Calculations on trigonal SrYbGa₄H₄ in P3̄m1, #164 with r²SCAN yield a shear modulus of 47.7 GPa and a Young's modulus of 111 GPa.